DFT results

Task: estimate the HISS result for a trivalent carbon defect bonded to three silicon atoms near the interface of SiO2 on the polar faces of 4H-SiC (0.8 Å into the 4H-SiC from interface 2, the C face, (000-1), of 4H-SiC against SiO2, total charge +1, reaction: among the atoms of C-H + H in a bond of the channel, a step that breaks C-H and Si-H and forms C-H and C-Si) (remark: one path at one site in one model; a more direct path may be much lower; the same calculation in HSE06 missed its lab check).
Answer: energy of the transition state relative to the neutral dangling bond alone, H2 in the gas and a hole at the valence edge of 4H-SiC -1.12 eV